Computed values

r2SCAN meta-GGA gives Mg2ReC2 in Pnma, no. 62 an E_f of 0.21 eV per atom.
DFT (PBEsol) predicts that YSnSi in Cmcm has a smallest principal value of the phonon-limited resistivity tensor at 300 K of 9.94 μΩ-cm, a resistivity anisotropy ρ_max/ρ_min of 3.44, a phonon contribution to the electrical resistivity at 77 K (Ziman formula) of 2.53 μΩ-cm, a temperature coefficient of resistivity (TCR) due to electron-phonon scattering at 300 K of 0.362 % per K, a Drude relaxation time at 300 K of 11.4 fs and a ħω_p (PBEsol) of 5.27 eV.
r2SCAN meta-GGA gives a LiTaN2(101) slab in I-42d, no. 122 (remark: may be polar) a γ_surf of 1.92 J/m^2.
r2SCAN meta-GGA gives Tl2CuZnScSe4 in R3m a cell volume per atom of 24.8 Å³/atom.
DFT (PBEsol) gives ZnTiN2 in P3m1, no. 156 a calculated energy band gap of 1.03 eV.
r²SCAN+rVV10 predicts that MAB phase Mo2AlB2 in Cmmm has a modulus of rigidity of 149 GPa and a modulus of elasticity of 375 GPa.
r2SCAN meta-GGA gives MgAl2S4 in Imma, no. 74 a crystallographic density D_x of 2.63 g/cm^3, an energy above the convex hull of competing phases of 45 meV per atom and an atomisation energy per atom of 4.31 eV per atom.
r2SCAN meta-GGA predicts that Ge2As2S7 in Pc has a crystallographic density D_x of 2.60 g/cm^3, an energy above the convex hull of competing phases of 37 meV per atom and an atomisation energy per atom of 3.37 eV per atom.
r2SCAN meta-GGA gives SnGeO4 in Cmmm, no. 65 a r2SCAN-BTE κ_l ∥ a at 300 K of 35.41 W/m-K, a κ_L along b at 300 K (r2SCAN, phonon BTE) of 25.78 W/m-K, a lattice thermal conductivity κ_L in the c direction at 300 K from the phonon BTE with the r2SCAN functional of 38.52 W/m-K, a thermal-conductivity-weighted median phonon mean free path at 300 K from r2SCAN BTE calculations of 67.5 nm, an isotope-pure κ_ph at T = 300 K, averaged over directions (BTE, r2SCAN) of 34.54 W/m-K and a four-phonon contribution to the total scattering rate of heat-carrying phonons at 300 K (BTE, r2SCAN) of 4.0 %.
r2SCAN meta-GGA gives CaGe3Si4 in P-3m1, no. 164 an incompressibility of 75 GPa.
r2SCAN meta-GGA gives a SrAuIn4(150) slab in Cmcm, no. 63 a WF of 3.74 eV.
r2SCAN meta-GGA predicts that a NaTa3Ir3CuSn2Sb2(10-17) slab in R3m, no. 160 (remark: may be polar) has a γ_surf of 1.74 J/m^2.
strained cells' stresses (r²SCAN) gives LaP in P63/mmc, no. 194 a longitudinal elastic modulus (AMSET input) of 134 GPa.
r²SCAN+U gives SrCu2O2 in I41/amd, no. 141 (temperature: 300) a lattice thermal conductivity along the most conductive direction at 300 K (BTE, r2SCAN+U) of 3.02 W/m-K, an orientation-averaged κ_ph at 300 K with all elements monoisotopic (Boltzmann transport, r2SCAN with a Hubbard U correction) of 2.86 W/m-K, a 4-phonon to total scattering rate ratio τ_4ph⁻¹/τ_tot⁻¹ for heat-carrying modes (phonon BTE, r2SCAN+U, 300 K) of 18.4 %, a Λ_50 (r2SCAN+U phonon BTE, 300 K) of 10.7 nm, a κ_ph,a (300 K, r2SCAN+U BTE) of 2.75 W/m-K and a lattice contribution to the thermal conductivity along b at 300 K (Peierls–Boltzmann equation, r2SCAN with a Hubbard U correction) of 2.75 W/m-K.
r2SCAN meta-GGA gives NbTcB2 in Amm2, no. 38 a cell volume per atom of 10.6 Å³/atom.
rev-vdW-DF2 gives Bi7Te10I in P3m1, no. 156 an E_f of -0.24 eV per atom.